Simulation summary

| Compound | Space group | Method | Mixing enthalpy with respect to F4̄3m AlP and F4̄3m GaP [meV/atom] |
|---|---|---|---|
| ordered Al₀.₅Ga₀.₅P | P4̄m2 | GFN1-xTB (tight binding) | -46.38 |